First-principles data

NbV3S4Se4, sheet / DFT (PBE) (remark: doubtful: the cell and its end members may not have kept one structure) / enthalpy of mixing from the two-dimensional end members VSSe and NbSSe of the same structure type 3.096 meV/atom